Relaxed structures from a DFT study of NH2NH adsorbed on Ru(0001) precovered with 1.3 cod per nm²

They can include metastable forms and reference structures, such as a clean host or a free molecule. Learned potentials proposed many of the starting structures, and made any amorphous part.

A slab (C16H27N2Ru100), relaxed in rev-vdW-DF2 with the first 50 atoms held:
145
Lattice="13.5531 0 0 -6.7765 11.7373 0 0 0 25" pbc="T T F"
Ru 0 1.565 6
Ru 2.711 1.565 6
Ru 5.421 1.565 6
Ru 8.132 1.565 6
Ru 10.842 1.565 6
Ru -1.355 3.912 6
Ru 1.355 3.912 6
Ru 4.066 3.912 6
Ru 6.777 3.912 6
Ru 9.487 3.912 6
Ru -2.711 6.26 6
Ru 0 6.26 6
Ru 2.711 6.26 6
Ru 5.421 6.26 6
Ru 8.132 6.26 6
Ru -4.066 8.607 6
Ru -1.355 8.607 6
Ru 1.355 8.607 6
Ru 4.066 8.607 6
Ru 6.776 8.607 6
Ru -5.421 10.955 6
Ru -2.711 10.955 6
Ru 0 10.955 6
Ru 2.711 10.955 6
Ru 5.421 10.955 6
Ru 1.355 0.782 8.138
Ru 4.066 0.782 8.138
Ru 6.777 0.782 8.138
Ru 9.487 0.782 8.138
Ru 12.198 0.782 8.138
Ru 0 3.13 8.138
Ru 2.711 3.13 8.138
Ru 5.421 3.13 8.138
Ru 8.132 3.13 8.138
Ru 10.843 3.13 8.138
Ru -1.355 5.477 8.138
Ru 1.355 5.477 8.138
Ru 4.066 5.477 8.138
Ru 6.777 5.477 8.138
Ru 9.487 5.477 8.138
Ru -2.711 7.825 8.138
Ru 0 7.825 8.138
Ru 2.711 7.825 8.138
Ru 5.421 7.825 8.138
Ru 8.132 7.825 8.138
Ru -4.066 10.172 8.138
Ru -1.355 10.172 8.138
Ru 1.355 10.172 8.138
Ru 4.066 10.172 8.138
Ru 6.777 10.172 8.138
Ru 5.422 1.558 10.249
Ru -0.003 1.585 10.268
Ru 2.698 1.563 10.284
Ru 8.143 1.563 10.271
Ru 10.842 1.563 10.265
Ru -1.34 3.901 10.269
Ru 1.335 3.897 10.263
Ru 4.061 3.916 10.286
Ru 6.781 3.902 10.272
Ru 9.482 3.914 10.26
Ru -2.709 6.252 10.265
Ru -0.01 6.252 10.26
Ru 2.719 6.269 10.268
Ru 5.417 6.279 10.267
Ru 8.133 6.268 10.269
Ru -4.065 8.608 10.271
Ru -1.357 8.604 10.262
Ru 1.36 8.61 10.261
Ru 4.08 8.599 10.275
Ru 6.761 8.595 10.27
Ru 5.425 10.937 10.271
Ru -5.418 10.956 10.273
Ru -2.712 10.956 10.27
Ru 0.001 10.953 10.272
Ru 2.701 10.966 10.258
Ru 1.409 0.72 12.326
Ru 9.45 0.754 12.322
Ru 12.198 0.772 12.334
Ru 5.42 3.116 12.338
Ru 8.171 3.155 12.318
Ru -1.388 5.538 12.323
Ru 1.314 5.51 12.342
Ru 9.501 5.477 12.318
Ru -2.717 7.805 12.333
Ru 2.638 7.816 12.318
Ru 8.216 7.821 12.326
Ru 0.012 7.851 12.318
Ru -1.356 10.107 12.315
Ru -4.054 10.18 12.334
Ru 1.336 10.173 12.326
Ru 4.038 10.188 12.35
Ru 4.096 0.754 12.391
Ru 6.774 0.762 12.382
Ru 2.699 3.112 12.356
Ru 10.817 3.145 12.374
Ru 4.054 5.508 12.355
Ru 6.839 5.479 12.353
Ru 6.819 10.143 12.36
Ru 0.004 3.106 12.828
Ru 5.422 7.822 12.827
N 5.45 0.983 14.009
H 11.995 0.854 14.187
H 10.86 2.81 14.249
H 2.638 3.457 14.223
H 4.359 5.348 14.21
H 6.662 5.303 14.179
H 1.532 5.465 14.178
H 4.201 10.301 14.203
H 6.496 10.254 14.237
C -0.818 1.753 14.335
C 0.792 4.558 14.318
C 6.241 6.4 14.319
C 4.614 9.21 14.334
N 5.48 2.381 14.403
C -1.558 3.001 14.398
C 1.504 3.298 14.408
C 4.793 6.414 14.393
C 6.065 9.198 14.411
H 5.473 0.357 14.824
H 6.362 2.602 14.888
H -0.69 5.952 14.931
H 2.671 8.601 14.947
H 0.683 0.387 14.974
H 4.67 2.618 14.992
H 8.181 6.984 14.958
C -0.257 5.012 15.32
C 7.147 7.072 15.338
C 3.703 8.524 15.338
C 0.217 1.312 15.359
C -1.382 3.99 15.545
C 1.321 2.352 15.593
C 4.05 7.046 15.568
C 6.817 8.553 15.57
H -2.331 4.53 15.689
H 7.756 9.107 15.73
H 2.269 1.824 15.784
H 3.121 6.483 15.752
H -0.281 1.044 16.312
H 0.231 5.274 16.281
H 7.12 6.509 16.294
H 3.712 9.082 16.296
H 1.109 2.955 16.494
H -1.204 3.415 16.472
H 4.669 6.927 16.476
H 6.216 8.682 16.488

A slab (C16H27N2Ru100), relaxed in rev-vdW-DF2 with the first 50 atoms held:
145
Lattice="13.5531 0 0 -6.7765 11.7373 0 0 0 25" pbc="T T F"
Ru 0 1.565 6
Ru 2.711 1.565 6
Ru 5.421 1.565 6
Ru 8.132 1.565 6
Ru 10.842 1.565 6
Ru -1.355 3.912 6
Ru 1.355 3.912 6
Ru 4.066 3.912 6
Ru 6.777 3.912 6
Ru 9.487 3.912 6
Ru -2.711 6.26 6
Ru 0 6.26 6
Ru 2.711 6.26 6
Ru 5.421 6.26 6
Ru 8.132 6.26 6
Ru -4.066 8.607 6
Ru -1.355 8.607 6
Ru 1.355 8.607 6
Ru 4.066 8.607 6
Ru 6.776 8.607 6
Ru -5.421 10.955 6
Ru -2.711 10.955 6
Ru 0 10.955 6
Ru 2.711 10.955 6
Ru 5.421 10.955 6
Ru 1.355 0.782 8.138
Ru 4.066 0.782 8.138
Ru 6.777 0.782 8.138
Ru 9.487 0.782 8.138
Ru 12.198 0.782 8.138
Ru 0 3.13 8.138
Ru 2.711 3.13 8.138
Ru 5.421 3.13 8.138
Ru 8.132 3.13 8.138
Ru 10.843 3.13 8.138
Ru -1.355 5.477 8.138
Ru 1.355 5.477 8.138
Ru 4.066 5.477 8.138
Ru 6.777 5.477 8.138
Ru 9.487 5.477 8.138
Ru -2.711 7.825 8.138
Ru 0 7.825 8.138
Ru 2.711 7.825 8.138
Ru 5.421 7.825 8.138
Ru 8.132 7.825 8.138
Ru -4.066 10.172 8.138
Ru -1.355 10.172 8.138
Ru 1.355 10.172 8.138
Ru 4.066 10.172 8.138
Ru 6.777 10.172 8.138
Ru 5.414 1.569 10.248
Ru -0.005 1.562 10.28
Ru 2.72 1.566 10.283
Ru 8.126 1.562 10.277
Ru 10.844 1.554 10.271
Ru -1.35 3.92 10.284
Ru 1.368 3.905 10.273
Ru 4.057 3.902 10.258
Ru 6.788 3.917 10.273
Ru 9.482 3.908 10.263
Ru 5.417 6.245 10.269
Ru -2.705 6.259 10.253
Ru -0.004 6.25 10.275
Ru 2.717 6.257 10.264
Ru 8.125 6.266 10.264
Ru -4.063 8.61 10.271
Ru -1.365 8.611 10.264
Ru 1.368 8.616 10.271
Ru 4.073 8.633 10.259
Ru 6.772 8.612 10.27
Ru 2.726 10.944 10.265
Ru 5.396 10.937 10.271
Ru -5.417 10.954 10.289
Ru -2.714 10.966 10.284
Ru -0.004 10.958 10.277
Ru 1.35 0.767 12.324
Ru 6.752 0.798 12.334
Ru 12.198 0.839 12.323
Ru -0.027 3.149 12.339
Ru 8.156 3.124 12.323
Ru 10.842 3.11 12.312
Ru 5.439 3.153 12.329
Ru 1.353 5.529 12.321
Ru 4.06 5.471 12.308
Ru 6.768 5.489 12.321
Ru 0.04 7.839 12.309
Ru 2.675 7.778 12.316
Ru 8.125 7.83 12.314
Ru -4.059 10.117 12.332
Ru -1.344 10.129 12.322
Ru 9.512 0.823 12.359
Ru -1.353 5.502 12.391
Ru 9.447 5.46 12.356
Ru -2.692 7.823 12.4
Ru 5.438 7.782 12.357
Ru 1.339 10.129 12.375
Ru 6.794 10.171 12.373
Ru 4.061 0.761 12.472
Ru 2.664 3.149 12.481
Ru 4.074 10.175 12.835
N -2.237 6.535 14.013
H 9.254 0.722 14.192
H 5.748 3.43 14.222
H 5.598 7.849 14.204
H 1.348 10.482 14.226
H 1.096 0.559 14.288
H 6.127 0.825 14.347
C 5.096 1.292 14.327
C 4.843 8.744 14.327
H 6.684 9.857 14.283
C 3.218 11.552 14.335
C 1.708 2.679 14.397
H 0.685 3.138 14.435
N 10.104 5.834 14.392
C 5.552 10.004 14.443
C 2.49 10.298 14.385
C 4.076 0.313 14.607
C 2.744 3.655 14.606
H 2.353 4.679 14.715
H -2.299 11.033 14.727
H -1.703 6.846 14.833
C 5.193 2.692 14.906
H 10.315 4.974 14.916
H 9.463 6.447 14.916
H 3.341 7.35 14.894
H 11.494 1.173 14.98
C 1.643 1.282 14.981
C 3.775 8.282 15.306
C 11.019 0.252 15.369
C 2.871 0.533 15.505
C 3.983 3.448 15.462
C 2.649 9.302 15.531
C 5.319 10.932 15.633
H 5.955 2.645 15.713
H 4.365 4.454 15.711
H 1.697 8.762 15.653
H 0.907 1.328 15.812
H -4.276 11.267 15.781
H 6.264 11.428 15.899
H 10.508 0.539 16.311
H 4.247 8.001 16.27
H 3.685 2.999 16.427
H 3.204 0.994 16.453
H 2.813 9.868 16.466
H 5.047 10.311 16.504

A slab (C16H27N2Ru100), relaxed in rev-vdW-DF2 with the first 50 atoms held:
145
Lattice="13.5531 0 0 -6.7765 11.7373 0 0 0 25" pbc="T T F"
Ru 0 1.565 6
Ru 2.711 1.565 6
Ru 5.421 1.565 6
Ru 8.132 1.565 6
Ru 10.842 1.565 6
Ru -1.355 3.912 6
Ru 1.355 3.912 6
Ru 4.066 3.912 6
Ru 6.777 3.912 6
Ru 9.487 3.912 6
Ru -2.711 6.26 6
Ru 0 6.26 6
Ru 2.711 6.26 6
Ru 5.421 6.26 6
Ru 8.132 6.26 6
Ru -4.066 8.607 6
Ru -1.355 8.607 6
Ru 1.355 8.607 6
Ru 4.066 8.607 6
Ru 6.776 8.607 6
Ru -5.421 10.955 6
Ru -2.711 10.955 6
Ru 0 10.955 6
Ru 2.711 10.955 6
Ru 5.421 10.955 6
Ru 1.355 0.782 8.138
Ru 4.066 0.782 8.138
Ru 6.777 0.782 8.138
Ru 9.487 0.782 8.138
Ru 12.198 0.782 8.138
Ru 0 3.13 8.138
Ru 2.711 3.13 8.138
Ru 5.421 3.13 8.138
Ru 8.132 3.13 8.138
Ru 10.843 3.13 8.138
Ru -1.355 5.477 8.138
Ru 1.355 5.477 8.138
Ru 4.066 5.477 8.138
Ru 6.777 5.477 8.138
Ru 9.487 5.477 8.138
Ru -2.711 7.825 8.138
Ru 0 7.825 8.138
Ru 2.711 7.825 8.138
Ru 5.421 7.825 8.138
Ru 8.132 7.825 8.138
Ru -4.066 10.172 8.138
Ru -1.355 10.172 8.138
Ru 1.355 10.172 8.138
Ru 4.066 10.172 8.138
Ru 6.777 10.172 8.138
Ru 5.424 1.563 10.25
Ru 0.006 1.558 10.274
Ru 2.715 1.554 10.27
Ru 8.135 1.556 10.264
Ru 10.832 1.569 10.277
Ru -1.352 3.904 10.265
Ru 1.351 3.915 10.267
Ru 4.069 3.913 10.263
Ru 6.778 3.914 10.273
Ru 9.501 3.919 10.276
Ru 8.138 6.247 10.265
Ru -2.708 6.257 10.261
Ru -0.002 6.279 10.27
Ru 2.705 6.257 10.263
Ru 5.428 6.264 10.256
Ru -4.076 8.614 10.271
Ru -1.336 8.587 10.262
Ru 1.339 8.594 10.265
Ru 4.082 8.611 10.269
Ru 6.779 8.624 10.274
Ru -5.442 10.941 10.268
Ru 0.002 10.945 10.285
Ru 5.434 10.942 10.271
Ru -2.712 10.959 10.279
Ru 2.71 10.952 10.28
Ru 1.401 0.842 12.328
Ru 9.43 0.8 12.331
Ru 0.022 3.127 12.321
Ru 2.669 3.145 12.317
Ru 8.181 3.144 12.324
Ru 10.852 3.121 12.331
Ru 5.419 3.171 12.349
Ru 1.401 5.416 12.322
Ru 4.096 5.475 12.313
Ru 6.781 5.464 12.325
Ru 9.458 5.453 12.323
Ru -2.713 7.821 12.338
Ru 2.733 7.769 12.344
Ru 5.384 7.771 12.32
Ru 8.147 7.793 12.346
Ru -1.374 10.168 12.301
Ru 4.102 0.776 12.39
Ru 6.768 0.777 12.386
Ru 12.225 0.819 12.357
Ru -1.346 5.437 12.37
Ru -4.066 10.204 12.351
Ru 1.345 10.191 12.368
Ru 4.089 10.157 12.362
Ru 0.007 7.812 12.835
Ru 6.781 10.165 12.831
N 5.438 1.032 14.017
H 11.958 0.756 14.185
H -2.731 7.585 14.196
H 8.308 7.887 14.208
H 2.804 8.007 14.175
H -4.145 9.9 14.245
H 1.608 9.976 14.246
H 4.085 10.497 14.215
H -1.574 5.641 14.253
C -1.588 7.794 14.339
C 1.649 7.815 14.322
C 7.571 8.786 14.343
C 5.936 11.59 14.322
N 5.436 2.435 14.389
C -0.858 6.54 14.408
C 0.915 9.063 14.41
C -5.273 10.05 14.421
C 5.228 10.327 14.39
H 5.441 0.429 14.85
H 4.587 2.686 14.914
H 6.288 2.691 14.905
H 6.075 7.401 14.948
H 0.611 1.254 14.982
H 2.138 5.848 14.954
H -2.033 9.777 14.955
C 1.529 6.688 15.336
C 6.518 8.335 15.342
C 0.183 0.304 15.35
C -1.456 8.921 15.352
C 0.087 6.206 15.558
C -0.005 9.359 15.592
C 5.407 9.37 15.567
C -5.462 11.027 15.577
H 0.092 5.113 15.698
H -4.517 11.573 15.73
H 4.456 8.843 15.752
H 0.027 10.44 15.804
H 13.225 0.542 16.305
H 1.992 6.996 16.296
H 7.003 8.064 16.302
H -1.943 8.634 16.306
H -0.331 6.638 16.486
H 0.406 8.861 16.487
H 5.609 9.968 16.473
H -5.64 10.444 16.499

A slab (C16H27N2Ru100), relaxed in rev-vdW-DF2 with the first 50 atoms held:
145
Lattice="13.5531 0 0 -6.7765 11.7373 0 0 0 25" pbc="T T F"
Ru 0 1.565 6
Ru 2.711 1.565 6
Ru 5.421 1.565 6
Ru 8.132 1.565 6
Ru 10.842 1.565 6
Ru -1.355 3.912 6
Ru 1.355 3.912 6
Ru 4.066 3.912 6
Ru 6.777 3.912 6
Ru 9.487 3.912 6
Ru -2.711 6.26 6
Ru 0 6.26 6
Ru 2.711 6.26 6
Ru 5.421 6.26 6
Ru 8.132 6.26 6
Ru -4.066 8.607 6
Ru -1.355 8.607 6
Ru 1.355 8.607 6
Ru 4.066 8.607 6
Ru 6.776 8.607 6
Ru -5.421 10.955 6
Ru -2.711 10.955 6
Ru 0 10.955 6
Ru 2.711 10.955 6
Ru 5.421 10.955 6
Ru 1.355 0.782 8.138
Ru 4.066 0.782 8.138
Ru 6.777 0.782 8.138
Ru 9.487 0.782 8.138
Ru 12.198 0.782 8.138
Ru 0 3.13 8.138
Ru 2.711 3.13 8.138
Ru 5.421 3.13 8.138
Ru 8.132 3.13 8.138
Ru 10.843 3.13 8.138
Ru -1.355 5.477 8.138
Ru 1.355 5.477 8.138
Ru 4.066 5.477 8.138
Ru 6.777 5.477 8.138
Ru 9.487 5.477 8.138
Ru -2.711 7.825 8.138
Ru 0 7.825 8.138
Ru 2.711 7.825 8.138
Ru 5.421 7.825 8.138
Ru 8.132 7.825 8.138
Ru -4.066 10.172 8.138
Ru -1.355 10.172 8.138
Ru 1.355 10.172 8.138
Ru 4.066 10.172 8.138
Ru 6.777 10.172 8.138
Ru 4.076 3.917 10.248
Ru 0.005 10.956 10.248
Ru -0.024 1.563 10.272
Ru 2.703 1.577 10.278
Ru 5.427 1.558 10.27
Ru 8.13 1.581 10.27
Ru 10.871 1.561 10.266
Ru -1.349 3.913 10.267
Ru 1.371 3.919 10.278
Ru 6.774 3.925 10.254
Ru 9.473 3.923 10.256
Ru -2.708 6.258 10.274
Ru 0 6.257 10.27
Ru 2.724 6.26 10.295
Ru 5.417 6.256 10.281
Ru 8.125 6.261 10.289
Ru -4.07 8.606 10.274
Ru -1.36 8.607 10.272
Ru 1.363 8.61 10.269
Ru 4.063 8.616 10.277
Ru 6.783 8.609 10.267
Ru -5.424 10.965 10.271
Ru -2.711 10.958 10.27
Ru 2.715 10.961 10.278
Ru 5.424 10.981 10.266
Ru 1.43 0.784 12.325
Ru 4.022 0.781 12.313
Ru 9.476 0.817 12.3
Ru 2.736 3.128 12.347
Ru 5.446 3.104 12.325
Ru 8.126 3.125 12.307
Ru -1.346 5.514 12.331
Ru 1.317 5.507 12.322
Ru 9.537 5.467 12.315
Ru -2.713 7.814 12.334
Ru 0.004 7.789 12.321
Ru 5.4 7.831 12.313
Ru 8.165 7.836 12.339
Ru 2.676 7.869 12.33
Ru -4.048 10.178 12.323
Ru 6.815 0.77 12.386
Ru 0.033 3.149 12.371
Ru 10.819 3.158 12.358
Ru -1.388 10.159 12.351
Ru 1.342 10.195 12.384
Ru 4.038 10.193 12.367
Ru 6.832 10.196 12.352
Ru 4.056 5.505 12.467
Ru 6.816 5.517 12.482
Ru 12.214 0.797 12.835
N 0.466 11.222 14.02
H 5.525 2.701 14.222
H -0.262 3.257 14.249
H 11.024 3.309 14.204
H 6.652 10.029 14.182
H 4.321 10.086 14.24
C 11.415 2.207 14.335
C 3.994 4.328 14.326
H 5.324 8.142 14.259
C 6.23 11.121 14.328
C -0.688 2.188 14.406
H 3.073 3.672 14.359
C 6.889 6.581 14.393
H 7.8 7.237 14.435
N -0.747 10.515 14.39
C 4.781 11.139 14.405
C 7.217 5.195 14.603
C 3.662 5.705 14.6
H 8.298 5.025 14.717
H 2.58 5.869 14.717
C 5.16 3.549 14.905
H -0.537 9.65 14.906
H -1.395 11.119 14.916
H 0.991 11.521 14.852
H 9.471 1.636 14.963
C 5.707 7.336 14.969
H -5.38 11.673 14.978
C 10.502 1.535 15.349
C 0.362 0.048 15.351
C 6.42 4.223 15.46
C 4.454 6.636 15.503
C 10.831 0.053 15.581
C 0.062 1.539 15.567
H 1.011 2.078 15.716
H 4.739 2.915 15.715
H 7.103 3.391 15.706
H 3.767 7.453 15.786
H 6.104 7.981 15.782
H 3.126 11.23 15.778
H 10.53 2.095 16.306
H -6.461 11.231 16.311
H 6.182 4.703 16.426
H 4.696 6.117 16.448
H -0.53 1.689 16.488
H 4.679 11.67 16.484

A slab (C16H24Ru100), relaxed in rev-vdW-DF2 with the first 50 atoms held:
140
Lattice="13.5531 0 0 -6.7765 11.7373 0 0 0 25" pbc="T T F"
Ru 0 1.565 6
Ru 2.711 1.565 6
Ru 5.421 1.565 6
Ru 8.132 1.565 6
Ru 10.842 1.565 6
Ru -1.355 3.912 6
Ru 1.355 3.912 6
Ru 4.066 3.912 6
Ru 6.777 3.912 6
Ru 9.487 3.912 6
Ru -2.711 6.26 6
Ru 0 6.26 6
Ru 2.711 6.26 6
Ru 5.421 6.26 6
Ru 8.132 6.26 6
Ru -4.066 8.607 6
Ru -1.355 8.607 6
Ru 1.355 8.607 6
Ru 4.066 8.607 6
Ru 6.776 8.607 6
Ru -5.421 10.955 6
Ru -2.711 10.955 6
Ru 0 10.955 6
Ru 2.711 10.955 6
Ru 5.421 10.955 6
Ru 1.355 0.782 8.138
Ru 4.066 0.782 8.138
Ru 6.777 0.782 8.138
Ru 9.487 0.782 8.138
Ru 12.198 0.782 8.138
Ru 0 3.13 8.138
Ru 2.711 3.13 8.138
Ru 5.421 3.13 8.138
Ru 8.132 3.13 8.138
Ru 10.843 3.13 8.138
Ru -1.355 5.477 8.138
Ru 1.355 5.477 8.138
Ru 4.066 5.477 8.138
Ru 6.777 5.477 8.138
Ru 9.487 5.477 8.138
Ru -2.711 7.825 8.138
Ru 0 7.825 8.138
Ru 2.711 7.825 8.138
Ru 5.421 7.825 8.138
Ru 8.132 7.825 8.138
Ru -4.066 10.172 8.138
Ru -1.355 10.172 8.138
Ru 1.355 10.172 8.138
Ru 4.066 10.172 8.138
Ru 6.777 10.172 8.138
Ru 4.075 3.915 10.244
Ru -0.023 1.559 10.273
Ru 2.706 1.573 10.28
Ru 5.421 1.556 10.267
Ru 8.136 1.575 10.271
Ru 10.865 1.559 10.264
Ru -1.349 3.911 10.268
Ru 1.37 3.918 10.28
Ru 6.772 3.923 10.257
Ru 9.471 3.924 10.253
Ru -2.706 6.259 10.271
Ru -0.002 6.26 10.27
Ru 2.722 6.26 10.29
Ru 5.416 6.255 10.28
Ru 8.127 6.261 10.288
Ru -4.066 8.607 10.28
Ru -1.357 8.613 10.274
Ru 1.355 8.607 10.272
Ru 4.061 8.618 10.28
Ru 6.783 8.61 10.266
Ru -5.422 10.966 10.269
Ru -2.704 10.956 10.273
Ru -0.001 10.954 10.27
Ru 2.716 10.967 10.277
Ru 5.424 10.98 10.264
Ru 1.431 0.782 12.328
Ru 4.051 0.755 12.326
Ru 6.805 0.774 12.325
Ru 9.42 0.785 12.325
Ru 2.73 3.129 12.349
Ru 5.445 3.103 12.327
Ru 8.122 3.123 12.306
Ru -1.349 5.507 12.329
Ru 1.313 5.506 12.321
Ru 9.537 5.471 12.316
Ru -2.703 7.825 12.338
Ru 0.003 7.825 12.335
Ru 5.401 7.829 12.313
Ru 8.166 7.836 12.338
Ru 2.676 7.852 12.33
Ru -4.034 10.178 12.329
Ru -1.35 10.18 12.34
Ru 1.338 10.173 12.33
Ru 0.029 3.142 12.372
Ru 10.817 3.155 12.355
Ru 4.017 10.198 12.371
Ru 6.837 10.193 12.352
Ru 4.053 5.502 12.463
Ru 6.815 5.515 12.477
Ru 12.206 0.79 12.822
H 5.524 2.676 14.203
H -0.282 3.251 14.246
H 11.001 3.301 14.194
H 6.645 10.026 14.176
H 4.316 10.07 14.231
C 11.396 2.197 14.323
H 3.065 3.649 14.346
C 3.987 4.307 14.311
H 5.3 8.122 14.256
C 6.218 11.118 14.32
C -0.708 2.182 14.403
C 6.878 6.571 14.396
H 7.786 7.229 14.441
C 4.769 11.128 14.395
C 7.209 5.185 14.6
C 3.652 5.681 14.596
H 8.291 5.02 14.716
H 2.57 5.84 14.717
H 9.448 1.611 14.941
C 5.157 3.528 14.885
C 5.69 7.319 14.967
H -5.392 11.685 14.966
C 0.35 0.047 15.343
C 10.479 1.521 15.329
C 6.414 4.202 15.445
C 4.443 6.61 15.502
C 10.803 0.038 15.562
C 0.035 1.533 15.568
H 0.976 2.078 15.734
H 4.74 2.884 15.688
H 7.098 3.369 15.684
H 3.087 11.225 15.73
H 3.753 7.421 15.796
H 6.081 7.969 15.778
H 10.499 2.081 16.286
H -6.462 11.225 16.299
H 6.174 4.671 16.416
H 4.693 6.086 16.442
H -0.571 1.671 16.481
H 4.635 11.647 16.474
